Within DFT (PBEsol), rhombohedral As1 Au3 S3 (R3c) is found to have a static dielectric constant κ of 13.6.

Within PBE+D3, a nanosheet of CdCl2-type CdBr2 (3 layers) is found to have an EA of 4.29 eV.

Within DFT (PBEsol), scheelite-type YAsO4 (001) (8.4 Å film) is found to have a surface energy per unit area of 0.84 J m⁻².

Within MACE-MPA-0 (machine-learned potential), the (110) surface of CoNiCu2 (Pmmm) (6.1 Å film) is found to have a surface energy per unit area of 1.57 J m⁻².

Within DFT (PBE), the (11-20) surface of Cs2HF (R-3m) (8.6 Å film) (remark: doubtful: it includes the strain energy of another functional's geometry) is found to have a surface energy per unit area of 0.18 J m⁻².

Within DFT (PBEsol), orthorhombic S4 Sn1 Ti1 (110) (Imma) (12.5 Å film) is found to have a nearest-neighbor distance averaged over all atoms of 2.396 Å, an extent of the slab's atomic coordinates along the surface normal of 10.78 Å and a minimum atomic pair distance r_min of 2.284 Å.

Within DFT-LDA, a neutral Zr-on-Ti antisite in Ba3ZrTi2O9 (Amm2) (30-atom cell) is found to have a calculated largest gap near E_F of 2.310 eV and a calculated E_gap (HOMO-LUMO) of 2.310 eV.

Within PET-OMat-S (machine-learned potential), monoclinic Ni1 Ru1 Si2 (P21) (remark: without LO-TO splitting) is found to have an ω_max(Γ) of 431 cm⁻¹.

Within DFT (PBEsol), the (110) surface of B2 AlPt (Pm-3m) (10.8 Å film) is found to have a surface energy per unit area of 1.18 J m⁻².

A sheet of BiSbTe3 (C2/m) (2 layers) was studied in PBE0@PBE, where its EA equals 3.97 eV.

A Pd_Ni center in cubic Al1 Cu1 Ni1 Ru1 (F-43m) (1 in 8) was studied in DFT (PBE), where its a equals 5.907 Å, its doped-site bond distance d_avg, averaged over the 8 nearest neighbours equals 2.634 Å and its per-atom volume change ΔV/V_0 equals 1.292 %.

The (001) surface of MoGe (P213) (4.9 Å film) was studied in PET-OMAD-S (machine-learned potential), where its surface energy per unit area equals 1.78 J m⁻².

Experimentally, C1 Si1 (4H, P63mc) has a band gap of 3.27 eV (indirect). Within DFT (PBEsol), orthorhombic C1 Si1 (Iba2) is found to have a calculated band gap of 0.74 eV.

wurtzite HgSe (10-10) (15.1 Å film) was studied in hybrid DFT (HSE06), where its EA equals 4.94 eV.

Within PET-MAD-S 1.6 (machine-learned potential), trigonal Cd2 S1 Te2 Zn1 (11-20) (P3m1) (8.6 Å film) is found to have a surface energy per unit area of 0.29 J m⁻².

Within SevenNet-l3i5 (machine-learned potential), tetragonal Cu2 Ni1 (001) (I4/mmm) (5.3 Å film) is found to have a surface energy per unit area of 1.46 J m⁻².

Experimentally, TiO2 (rutile, P42/mnm) has an electron affinity of 4 eV (single crystal, vacuum-reduced n-type, derived using Au work function 4.9 eV, Au Schottky barrier height). rutile TiO2 (100) (9.2 Å film) was studied in DFT (r2SCAN), where its EA equals 5.24 eV.

Within optB86b-vdW, a sheet of WMoO6 (Pm) (2 layers) (remark: doubtful) is found to have an EA of 8.15 eV.

Within PBE+D3(BJ), a sheet of BiSbSe2I2 (Pmc21) (1 layer) is found to have an EA of 4.46 eV.

tetragonal Co1 Fe4 (001) (I4/mmm) (14.1 Å film) was studied in DFT (PBEsol), where its work function equals 4.06 eV.

A V_Zn^{0} center (next to 1 S and 3 Se) in trigonal S1 Se1 Te1 Zn3 (P3m1) (36-atom cell) was studied in DFT (PBE) (remark: doubtful), where its net magnetic moment of the simulation cell (spin only) equals 0.000 μB.

Within DFT (PBEsol), a nanosheet of Nb1 S4 W1 is found to have an E_f of -1.07 eV atom⁻¹.

zinc blende HfC (110) (F-43m) (7.1 Å film) was studied in HSE06@PBE, where its IP equals 3.73 eV.

Within DFT (r2SCAN), trigonal Al1 As1 Ga2 Sb2 (11-20) (P3m1) (6.4 Å film) is found to have an EA of 4.70 eV.

A nanosheet of trigonal ordered InSe0.5S0.5 (P3m1) (1 layer) was studied in revPBE+D3(BJ) (remark: doubtful), where its IP equals 6.22 eV.

orthorhombic Hf2 N3 Nb1 (001) (Cmcm) (6.7 Å film) was studied in DFT-LDA (remark: doubtful: it includes the strain energy of another functional's geometry), where its surface energy per unit area equals 1.97 J m⁻².

Within PET-OMat-S (machine-learned potential), a Mg_Ga center in wurtzite GaN (P63mc) (1 in 18) is found to have a ΔE_sub of 0.28 eV.

Within DFT (PBE), rhombohedral ordered Sn0.5Ge0.5 (0001) (R-3m) (21.5 Å film, hydrogen-capped) is found to have a surface energy referenced to the bulk and molecular H2 of 0.421 J m⁻² and a N(E) within ~0.2 eV of E_F of 0.030 states/eV per atom.

A Mn_Ag center in tetragonal Ag1 Ga2 Li1 Te4 (I-4) (1 in 4) was studied in AM05 (remark: doubtful: it includes the strain energy of another functional's geometry), where its ΔE_sub equals 1.25 eV.

B2 SrCd (110) (8.4 Å film) was studied in DFT (r2SCAN), where its calculated band gap equals 0.00 eV.

A Te_W^{0} center (next to 3 S and 3 Te) in trigonal ordered WS0.5Se0.5Te (P3m1) (24-atom cell, from the pure elements) was studied in r2SCAN+rVV10, where its E_form equals 4.27 eV.

trigonal C1 Ge1 Si1 Ti1 (11-20) (P3m1) (3.6 Å film) was studied in DFT (PBEsol), where its IP equals 3.52 eV.